monoclinic Al7BN8 (space group Cm), Si_i center, ordered alloy
functional: hybrid DFT (HSE06)
remark: a lower state may be missing; not converged with the cell's size; this method missed its lab check on levels
PL band width W(300 K) for hole capture by the +1 state: 0.75 eV

3R-MoS2 (space group R3m), Rh on Mo's site
functional: DD-RSH-CAM
emission FWHM at room temperature for electron capture in charge state 0: 0.18 eV

orthorhombic Si2CN4 (space group Aea2), Fe_C center
functional: hybrid DFT (HSE06)
remark: this method missed its lab check on levels
PL band width W(300 K) for hole capture by the -1 state: 0.66 eV

cubic Zn4SeS3 (space group P-43m), Bi_Se center, ordered alloy
functional: hybrid DFT (HSE06)
remark: not checked against measurements
PL band width W(300 K) for hole capture by the -1 state: 0.38 eV